Calculated properties

compound & symmetry & case & method & remark & result \\
\hline
Sc4SbTe4 & C2/m & +2% [001] uniaxial strain, lateral dimensions fixed & r²SCAN & - & electronic density of states near the Fermi level (within about 0.2 eV) 0.338 states/eV per atom; strain-induced change in total energy 2.624 meV atom⁻¹; uniaxial stress σ (positive in tension) 1.457 GPa \\
MgNiO2 & P4/mmm & - & MACE-MPA-0 (machine-learned potential) & - & arithmetic mean of the Voigt and Reuss shear moduli 107.9 GPa; E_Hill 266.1 GPa; Γ-point frequency of the computational cell's topmost phonon branch 504.8 1/cm; Poisson's ratio (Voigt–Reuss–Hill average) 0.233; longitudinal wave velocity of the polycrystalline aggregate 7.916 km s⁻¹; polycrystalline shear wave velocity 4.668 km s⁻¹ \\
Fe3Pt4Si & I4/mmm & - & PET-OMat-S (machine-learned potential) & - & average volume per atom 13.9 Å3/atom \\
Ca3SeTe2 & P-3m1 & on the lattice of Ca3STe2 & rSCAN & - & hole effective mass (harmonic mean over directions) 0.368 m_0 \\
BaCaSeTe & Cm & - & PET-OMAD-S+D3(BJ) (machine-learned potential) & - & K_0 43 GPa \\
Mg2Hg2ZnTe5 & R3m & R3m ordered phase, 12% dissimilar pairs & HSE06 & - & calculated VBM–CBM gap 0.92 eV \\
Ag6SbPS6 & R3 & - & PBEsol+D3(BJ) & doubtful: the gap is so narrow that the bands may be inverted & effective mass of electrons 0.49 m_0 \\
ZnTiGeO5 & C2/c & - & HSE06 & - & calculated density 4.564 g/cm³; nearest-neighbor distance averaged over all atoms 1.811 Å; length of lattice vector a 7.485 Å; b 8.122 Å; lattice parameter c 7.297 Å; lattice angle β of the conventional cell 119.3 ° \\